Simulation summary

When tetragonal NaLiIn₂Te₄ (No. 82) is calculated with PBEsol, the total (electronic + ionic) dielectric constant is 10.